Simulation summary

r2SCAN meta-GGA predicts that samarium vanadium oxide (SmVO4) (Ia-3d, No. 230) has a theoretical density of 5.33 g/cm³ and an E_hull (compound itself excluded from the hull) of 143 meV/atom.

r2SCAN meta-GGA predicts that Be2BrF3 (Ama2, No. 40) has a theoretical density of 2.66 g/cm³, an E_hull (compound itself excluded from the hull) of 26 meV/atom and a cohesive energy of 4.82 eV per atom.

r2SCAN meta-GGA predicts that scandium nickel palladium hydride (ScNiPd4H4) (Cmmm, No. 65) has a theoretical density of 8.90 g/cm³, a cohesive energy of 3.77 eV per atom and a density of states at the Fermi level of 0.238 per eV per atom.

r2SCAN meta-GGA gives intermetallic Os2PtBe (P4mm, No. 99) a theoretical density of 19.05 g/cm³, an E_hull (compound itself excluded from the hull) of 140 meV/atom, a cohesive energy of 6.67 eV per atom and a density of states at the Fermi level of 0.47 per eV per atom.

r2SCAN+D4 gives mercury aluminum chloride (HgAlCl4) (P-1, No. 2) a theoretical density of 3.76 g/cm³ and an E_hull (compound itself excluded from the hull) of -5 meV/atom.

r2SCAN meta-GGA predicts that ε-TiH2 (I4/mmm) has a theoretical density of 3.89 g/cm³, an E_hull (compound itself excluded from the hull) of -67 meV/atom and a density of states at the Fermi level of 0.27 per eV per atom. Experimentally, TiH2 (I4/mmm) has a density of 3.9 g/cm³ (tetragonal).

r2SCAN meta-GGA gives cesium barium cerium oxide (Cs2BaCeO4) (I-4, No. 82) a theoretical density of 4.78 g/cm³ and a cohesive energy of 4.85 eV per atom.

r2SCAN+rVV10 predicts that cesium lithium aluminum chloride (Cs2LiAlCl6) (Fm-3m, No. 225) has a theoretical density of 3.41 g/cm³, an E_hull (compound itself excluded from the hull) of 29 meV/atom and a cohesive energy of 3.65 eV per atom.

r2SCAN meta-GGA gives rock-salt SnP a theoretical density of 5.81 g/cm³, a cohesive energy of 3.32 eV per atom and a density of states at the Fermi level of 0.304 per eV per atom. Experimentally, it has a density of 5.86 g/cm³ (NaCl type, high-pressure phase quenched to ambient, powder X-ray diffraction).

r2SCAN+rVV10 predicts that KMo3O9 (Cm) has a theoretical density of 5.13 g/cm³, a cohesive energy of 5.50 eV per atom and a density of states at the Fermi level of 0.073 per eV per atom.

r2SCAN+rVV10 gives K3TaSe2S2 (Fmm2, No. 42) a theoretical density of 3.59 g/cm³, an E_hull (compound itself excluded from the hull) of 8 meV/atom and a cohesive energy of 4.22 eV per atom.

r2SCAN meta-GGA predicts that thorium hafnium oxide (ThHfO4) (P2_1/c, No. 14) has a theoretical density of 9.61 g/cm³ and a cohesive energy of 7.89 eV per atom.

r2SCAN meta-GGA predicts that intermetallic Mg2Hg2Al (I4mm, No. 107) has a theoretical density of 7.87 g/cm³, an E_hull (compound itself excluded from the hull) of 112 meV/atom, a cohesive energy of 1.66 eV per atom and a density of states at the Fermi level of 0.30 per eV per atom.

r2SCAN meta-GGA gives lithium scandium rhodium silicide (Li2ScRhSi2) (P-1, No. 2) a theoretical density of 4.08 g/cm³, an E_hull (compound itself excluded from the hull) of 128 meV/atom, a cohesive energy of 4.26 eV per atom and a density of states at the Fermi level of 0.40 per eV per atom.

r2SCAN meta-GGA gives intermetallic ZrTiTc (I4mm, No. 107) a theoretical density of 7.38 g/cm³, a cohesive energy of 5.86 eV per atom and a density of states at the Fermi level of 0.633 per eV per atom.

r2SCAN+D4 predicts that TiSiS4 (I-4) has a theoretical density of 2.40 g/cm³ and an E_hull (compound itself excluded from the hull) of 153 meV/atom.